Fe14AlSn (Cmmm) (-1% biaxial strain in the (010) plane) was studied in HSE06, where its D(E) averaged from about 0.4 eV below to about 0.4 eV above E_F equals 0.337 states/eV per atom, its spin polarisation near the Fermi level equals -46.78 % and its highest spin moment of any atom equals 3.030 μ_B.
Within LDA, Ta6S (#2) is found to have a D(E) averaged from about 0.4 eV below to about 0.4 eV above E_F of 0.666 states/eV per atom.
Ti2IrCo (#166) was studied in PBEsol, where its D(E) averaged from about 0.4 eV below to about 0.4 eV above E_F equals 0.802 states/eV per atom, its Voigt–Reuss–Hill shear modulus equals 54.59 GPa, its isotropic Young's modulus in the Voigt–Reuss–Hill (VRH) scheme equals 150.8 GPa, its single-crystal elastic constant C11 equals 311.1 GPa, its single-crystal elastic constant C12 equals 174.7 GPa and its single-crystal elastic constant C13 equals 152.8 GPa.
Within optB88-vdW, Ta2V2CrRh (#6) is found to have a D(E) averaged from about 0.4 eV below to about 0.4 eV above E_F of 0.829 states/eV per atom.
Ga7P2Bi4Sb (#160) was studied in r2SCAN, where its D(E) averaged from about 0.4 eV below to about 0.4 eV above E_F equals 0.083 states/eV per atom.
In5GaTe8 (#82) was studied in HSE06, where its D(E) averaged from about 0.4 eV below to about 0.4 eV above E_F equals 0.255 states/eV per atom.
Within PBEsol, Ge5C7 (#8) ((001) plane strained biaxially by -3.6%, remaining dimensions unchanged) is found to have a D(E) averaged from about 0.4 eV below to about 0.4 eV above E_F of 0.204 states/eV per atom and a mean in-plane stress σ_∥ (positive = tensile) of -17.59 GPa.
MoVSi (#62) was studied in r2SCAN, where its D(E) averaged from about 0.4 eV below to about 0.4 eV above E_F equals 0.634 states/eV per atom.
Sn3Bi2Se3Te3 (#12) ((010) plane strained biaxially by +3%, remaining dimensions unchanged) was studied in r2SCAN, where its D(E) averaged from about 0.4 eV below to about 0.4 eV above E_F equals 0.293 states/eV per atom, its strain energy E_s equals 17.98 meV atom⁻¹ and its mean in-plane stress σ_∥ (positive = tensile) equals 2.854 GPa.
Within SOGGA, Ta4FeP (#124) (biaxial ε_∥ = +2.4%, (001) plane) is found to have a D(E) averaged from about 0.4 eV below to about 0.4 eV above E_F of 0.888 states/eV per atom.
ZrTiNi4Te6 (Pm) was studied in OFR2, where its D(E) averaged from about 0.4 eV below to about 0.4 eV above E_F equals 0.813 states/eV per atom.
Within PBEsol, CaMg2CrSe4 (#69) (remark: not the ground state; doubtful: it relaxed to a cell whose proportions differ from the given one's by over 8%) is found to have a D(E) averaged from about 0.4 eV below to about 0.4 eV above E_F of 0.274 states/eV per atom and a highest spin moment of any atom of 3.462 μ_B.
Cu2STe (#160) (at 1.5 gigapascals) was studied in PBEsol, where its D(E) averaged from about 0.4 eV below to about 0.4 eV above E_F equals 0.670 states/eV per atom.
Within PBEsol, MoAl12 (Im-3) is found to have a D(E) averaged from about 0.4 eV below to about 0.4 eV above E_F of 0.341 states/eV per atom.
Within HSE06, MoWCoNi2Si4 (#5) (at 12 gigapascals) is found to have a D(E) averaged from about 0.4 eV below to about 0.4 eV above E_F of 0.276 states/eV per atom.
Mn2Zn5Ga (#55) was studied in r2SCAN+rVV10, where its D(E) averaged from about 0.4 eV below to about 0.4 eV above E_F equals 0.371 states/eV per atom, its spin polarisation near the Fermi level equals -33.94 % and its highest spin moment of any atom equals 3.442 μ_B.
Within PBEsol, TiAl2 (#141) (biaxial ε_∥ = -2.4%, (100) plane) is found to have a D(E) averaged from about 0.4 eV below to about 0.4 eV above E_F of 0.443 states/eV per atom, a strain energy E_s of 14.14 meV atom⁻¹ and a mean in-plane stress σ_∥ (positive = tensile) of -6.184 GPa.
Within optPBE-vdW, Ag8SbP2 (#12) (in the Pd8SbP2 lattice) is found to have a D(E) averaged from about 0.4 eV below to about 0.4 eV above E_F of 0.251 states/eV per atom.
NbCoGe (Pnma) was studied in OFR2, where its D(E) averaged from about 0.4 eV below to about 0.4 eV above E_F equals 0.599 states/eV per atom.
Within PBEsol, Hf2V2SiGe (#65) is found to have a D(E) averaged from about 0.4 eV below to about 0.4 eV above E_F of 0.566 states/eV per atom and an E − E(Cmcm ordering) of -2.554 meV atom⁻¹.
Within MS-B86bl, NbPdSi (#62) ((010) plane strained biaxially by +2.4%, remaining dimensions unchanged) is found to have a D(E) averaged from about 0.4 eV below to about 0.4 eV above E_F of 0.559 states/eV per atom.
Ta2VRu3 (#194) was studied in MS-PBEl, where its D(E) averaged from about 0.4 eV below to about 0.4 eV above E_F equals 1.028 states/eV per atom.
Within SG4, TiNb2Ru4Al (R3m) (R3m order with 25% unlike pairs) is found to have a D(E) averaged from about 0.4 eV below to about 0.4 eV above E_F of 0.596 states/eV per atom.
MgNiPtIn (#123) was studied in r2SCAN, where its D(E) averaged from about 0.4 eV below to about 0.4 eV above E_F equals 0.387 states/eV per atom.